- Cs₂Zn₃S₄ in Ibam, orthorhombic, neutral Zn monovacancy: r2SCAN total magnetic moment change ΔM upon vacancy formation 0.00 μB